{"compound": "K₃NaCu₂As₂", "space_group": "Pm, #6", "method": "AM05", "calculated widest gap in the density of states around EF [eV]": 0.883, "calculated occupied-unoccupied gap [eV]": 0.883}
{"compound": "chalcopyrite-type CuPN₂", "method": "r2SCAN0", "calculated widest gap in the density of states around EF [eV]": 4.413, "calculated occupied-unoccupied gap [eV]": 4.413}